We ran RPBE//PBE0-D3(BJ) on the gas-phase reaction Al(C2H5)2Br → Al(C2H5) + CH3CH2Br (remark: not checked against measurements) and found that its ΔH_rxn at 298 K is 284.2 kJ mol⁻¹.

We ran rev-vdW-DF2 on the reaction Ru(Me-amd)2(CO)2* + O* → Ru(Me-amd)2(CO)* + CO2* on Ru(10-15) (Me-amd: N,N'-dimethylacetamidinate) (remark: this method puts whole depositions too far uphill) and found that its reaction energy relative to isolated adsorbed species, without coadsorbate interactions is -0.07 eV.

When the reaction O-H* + Ru(tmm)(CO)3 → O-Ru(CO)3(tmm·H)* (Ru(tmm)(CO)3 = tricarbonyl(trimethylenemethane)ruthenium) at a full inhibitor layer of bis(dimethylamino)dimethylsilane (bound by SiMe2(NMe2)2 + H* → SiC4H12N* + C2H7N; 3.1 per nm²), less one molecule per cell, on OH-terminated amorphous Ta2O5 (4.7 OH nm⁻²) (1.27 nm² cell) is calculated with ωB97M-V//r²SCAN+rVV10 (remark: not checked against measurements; one patch of a glass that a learned potential made; the slab has a lower form), the ΔE_rxn (separated reactants → adsorbed products) is -0.60 eV.

When the reaction MoO2Cl2* + Si* → MoO2Cl* + SiCl* on Mo(110) precovered with 16.9 Si per nm² (1.12 nm² cell) is calculated with rev-vdW-DF2 (remark: this method puts whole depositions too far uphill; the surface itself rearranges; the layer rearranges into a higher form than its reference, and a lower one may exist; a ligand has nearly left the adsorbed molecule), the reaction energy relative to isolated adsorbed species, without coadsorbate interactions is -0.98 eV.